DFT results

hydrogen-passivated silicon (001) 2×1 surface at −1.5% strain parallel to the surface, neutral N atom on Si's site, 2.29 nm² surface cell / r²SCAN+rVV10 / mean length of the N atom's bonds to the host (in the ninth atomic layer): 1.83 Å / mean length of the N atom's bonds to the host (in the top atomic layer, without that site's H): 1.81 Å